Calculated properties

Task: estimate the r2SCAN+rVV10 result for the reaction SiHCl3(g) → SiHCl2* + Cl* (dissociative adsorption) at two bonded surface atoms (bare Ge and bare Ge) on Ge(110) with H termination away from the reaction site (A = 1.36 nm² per surface cell).
Answer: length of the new Si-Ge bond in the product 2.40 Å and length of the new Cl-Ge bond in the product 2.20 Å